Calculated properties

crystal  space group  theory  result  observed
Ga1 Sc1  Cmcm  PBEsol  calculated density 4.91 g/cm³; density of states at the Fermi level 0.90 per eV per atom  -
K1 Mo1 O6 V1  Cc  r²SCAN  calculated density 3.52 g/cm³; formation energy with respect to competing phases 20 meV atom⁻¹; cohesive energy (E$_{coh}$) 5.46 eV/atom  -
Mg2AgIn  Fm-3m  r²SCAN  calculated density 5.58 g/cm³; formation energy with respect to competing phases 38 meV atom⁻¹; cohesive energy (E$_{coh}$) 2.31 eV/atom; density of states at the Fermi level 0.30 per eV per atom  -
Ge1 Nb1 Sb1  P4/nmm  r²SCAN  calculated density 8.31 g/cm³; formation energy with respect to competing phases -47 meV atom⁻¹; cohesive energy (E$_{coh}$) 4.66 eV/atom; density of states at the Fermi level 0.23 per eV per atom  -
KAsF6  R-3  r2SCAN+rVV10  calculated density 3.28 g/cm³; formation energy with respect to competing phases 26 meV atom⁻¹; cohesive energy (E$_{coh}$) 3.82 eV/atom  -
Ba1 La2 Se4  I-42d  r2SCAN+rVV10  calculated density 6.13 g/cm³; formation energy with respect to competing phases -11 meV atom⁻¹; cohesive energy (E$_{coh}$) 5.45 eV/atom  -
Hg1 Li1 Zn1  Pnma  r²SCAN  calculated density 8.79 g/cm³; formation energy with respect to competing phases 67 meV atom⁻¹; cohesive energy (E$_{coh}$) 1.37 eV/atom; density of states at the Fermi level 0.29 per eV per atom  -
NaTiO(AsO4)  Cc  PBEsol  calculated density 3.88 g/cm³  -
Ag4TeSeS6  Cm  r²SCAN  calculated density 4.96 g/cm³; cohesive energy (E$_{coh}$) 2.87 eV/atom  -
Ge1 Na2 S4 Zn1  C2  PBEsol  calculated density 2.91 g/cm³  -
Al1 Ba1 Si1  P-6m2  r2SCAN+rVV10  calculated density 3.86 g/cm³; formation energy with respect to competing phases -35 meV atom⁻¹; cohesive energy (E$_{coh}$) 4.08 eV/atom; density of states at the Fermi level 0.46 per eV per atom  -
F6 K2 Pb1  P-31c  PBEsol  calculated density 3.73 g/cm³  -
Tl$_4$(HAsO$_4$)$_2$·H$_2$O  C2  r2SCAN+rVV10  calculated density 6.41 g/cm³; formation energy with respect to competing phases 43 meV atom⁻¹; cohesive energy (E$_{coh}$) 3.80 eV/atom  -
Rb2 Te5  C2/m  r2SCAN+rVV10  calculated density 4.94 g/cm³; formation energy with respect to competing phases -19 meV atom⁻¹; cohesive energy (E$_{coh}$) 2.67 eV/atom  -
O6 Rb1 Sc1 Se2  P6$_3$mc  r²SCAN  calculated density 3.81 g/cm³; formation energy with respect to competing phases -55 meV atom⁻¹; cohesive energy (E$_{coh}$) 4.58 eV/atom  -
CsCl-type RhAl  -  r²SCAN  calculated density 8.17 g/cm³; formation energy with respect to competing phases -177 meV atom⁻¹; cohesive energy (E$_{coh}$) 5.68 eV/atom; density of states at the Fermi level 0.22 per eV per atom  density 8.1 g/cm³ (X-ray)
N1 Ta3 Te3  P6$_3$/m  r²SCAN  calculated density 10.69 g/cm³; formation energy with respect to competing phases 364 meV atom⁻¹; cohesive energy (E$_{coh}$) 5.39 eV/atom; density of states at the Fermi level 0.29 per eV per atom  -
Li2 P1 Pd1  R3m  r²SCAN  calculated density 4.25 g/cm³; formation energy with respect to competing phases 35 meV atom⁻¹; density of states at the Fermi level 0.34 per eV per atom  -
CuS  P-3m1  r2SCAN+rVV10  calculated density 4.79 g/cm³; cohesive energy (E$_{coh}$) 3.85 eV/atom; density of states at the Fermi level 0.269 per eV per atom  CuS (P63/mmc): cohesive energy 670.2 kJ/mol, or 3.473 eV per atom (298 K); CuS (hexagonal, P63/mmc): density 4.6 g/cm³ (298 K)
Au1 In1 O2  I-42d  PBEsol  calculated density 8.86 g/cm³; density of states at the Fermi level 0.21 per eV per atom  -
Ni3SnN  Pm-3m  r²SCAN  calculated density 8.87 g/cm³; formation energy with respect to competing phases 103 meV atom⁻¹; cohesive energy (E$_{coh}$) 4.41 eV/atom; density of states at the Fermi level 0.73 per eV per atom  -
UZr3C4  Pm-3m  r²SCAN  calculated density 8.45 g/cm³; cohesive energy (E$_{coh}$) 7.41 eV/atom; density of states at the Fermi level 0.551 per eV per atom  -
Cd5(BO3)3Br  Cm  r²SCAN  calculated density 5.87 g/cm³; formation energy with respect to competing phases 26 meV atom⁻¹; cohesive energy (E$_{coh}$) 4.65 eV/atom  -
Ba1 Ge1 H1 Mg1  P4/nmm  r2SCAN+rVV10  calculated density 4.18 g/cm³; formation energy with respect to competing phases 102 meV atom⁻¹; cohesive energy (E$_{coh}$) 3.12 eV/atom; density of states at the Fermi level 0.55 per eV per atom  -
wurtzite NH$_4$F  -  r2SCAN+rVV10  calculated density 1.02 g/cm³; formation energy with respect to competing phases 5 meV atom⁻¹; cohesive energy (E$_{coh}$) 3.46 eV/atom  density 1.0092 g/cm³ (wurtzite (B4))
AcRhC  P42/mmc  PBEsol  calculated density 9.55 g/cm³; density of states at the Fermi level 0.46 per eV per atom  -
O25 P6 Si5  R-3  r²SCAN  calculated density 2.79 g/cm³; formation energy with respect to competing phases -10 meV atom⁻¹; cohesive energy (E$_{coh}$) 5.79 eV/atom  -
Ga7 I2 Sb5 Se2  Imm2  r2SCAN+rVV10  calculated density 5.21 g/cm³; formation energy with respect to competing phases 26 meV atom⁻¹; cohesive energy (E$_{coh}$) 3.06 eV/atom  -
KPt4P2  Cmmm  r²SCAN  calculated density 10.91 g/cm³; formation energy with respect to competing phases 49 meV atom⁻¹; cohesive energy (E$_{coh}$) 4.88 eV/atom; density of states at the Fermi level 0.27 per eV per atom  -
Ba2 Pt2 Yb1  P-3m1  r²SCAN  calculated density 7.54 g/cm³; cohesive energy (E$_{coh}$) 4.35 eV/atom; density of states at the Fermi level 0.942 per eV per atom  -
PrRuBN  P4/nmm  r²SCAN  calculated density 8.08 g/cm³; formation energy with respect to competing phases 4 meV atom⁻¹; density of states at the Fermi level 0.45 per eV per atom  -
As2 S1 Zr3  R-3m  r²SCAN  calculated density 6.45 g/cm³; formation energy with respect to competing phases 70 meV atom⁻¹; cohesive energy (E$_{coh}$) 5.73 eV/atom; density of states at the Fermi level 0.32 per eV per atom  -